Computed values

Crystal	Space group	Case	Functional	Maximum local spin moment [μ_B]
RbCrSe2O8	P-3	on the lattice of RbCrS2O8	vdW-DF2	2.701